FePt₄Ag intermetallic [P4/mmm] by r2SCAN → volume scaling exponent of the magnetic moment 0.28, bulk modulus of elasticity 212 GPa
3R-NbSe₂ [R3m] by r²SCAN+rVV10 → elastic constant C11 149 GPa, elastic constant C12 53.0 GPa, elastic constant C13 10.2 GPa, elastic constant C33 46.6 GPa, elastic constant C44 12.3 GPa, elastic constant C14 2.5 GPa